Computed values

compound  symmetry  system  method  remark  unit-cell parameter a [Å]  b-axis length [Å]  c-axis length [Å]  doped-site bond distance d_avg, averaged over the 2 nearest neighbours [Å]  ΔV_atom/V_atom [%]
CaCuF5  #15  O dopant on a F site (site 1 of 3), doped with 10% oxygen  DFT-r2SCAN  not the ground state  8.931  6.437  7.485  1.927  0.959